[GGA-PBEsol] YGa3 (Pm-3m), on the lattice of YPt3: density of states within about 0.2 eV of the Fermi energy = 0.361 states/eV per atom, Fermi velocity averaged over the Fermi surface = 8.086 10⁵ m/s
[r²SCAN] Pu2Pt2Pb (P4/mbm): density of states within about 0.2 eV of the Fermi energy = 0.933 states/eV per atom, spin polarization near EF = 58.31 %, maximum spin magnetic moment on a single atom = 4.802 μB
[HSE] TiFeSi2 (Fm-3m), on the lattice of MnFeSi2: density of states within about 0.2 eV of the Fermi energy = 0.305 states/eV per atom, spin polarization near EF = 32.82 %, maximum spin magnetic moment on a single atom = 1.244 μB
[optB88-vdW] TiSnTaS6 (P3m1), -1% uniaxial strain along [11-20]: density of states within about 0.2 eV of the Fermi energy = 0.305 states/eV per atom, E_strained − E_unstrained = 0.809 meV per atom, axial stress under uniaxial loading (tensile positive) = -1.376 GPa